Simulation summary

[HSE06 ΔSCF on HSE06+D3(BJ) geometries] amorphous Al2O3 on monolayer MoS2, Mo atom (bonded to 5 S at 2.36 to 2.38 Å; 2.4 Å from the defect's centre; 3.0 Å into the monolayer MoS2 from the other interface) at an S vacancy (charge 0; 1.6 Å into the monolayer MoS2 from the interface) in a stack (remark: atoms' shifts narrowly missed their lab check; one small model of the interface): Mo 3d core-level shift vs. the average line in pristine monolayer MoS₂ = -0.09 eV
[hybrid DFT (HSE06)] GaN, Sn_Ga–Fᵢ center, charge +1, spin 1/2, about C1 symmetry, nucleus: Sn with 4 N at 2.05 to 2.07 Å and 1 F at 2.23 Å, part of the defect, 4.08 Å from the atom with the most spin (remark: the isotropic part lacks core polarization): smallest-magnitude principal value of the ¹¹⁹Sn hyperfine tensor = 11.4 MHz, ¹¹⁹Sn hyperfine A-tensor eigenvalue with the second-largest absolute value = 14.3 MHz, largest-magnitude ¹¹⁹Sn A-tensor principal component = 14.6 MHz